DFT (r2SCAN) run on MoO4Y (P-1, #2) finished: mass density = 5.26 g cm⁻³, E_coh per atom = 6.38 eV atom⁻¹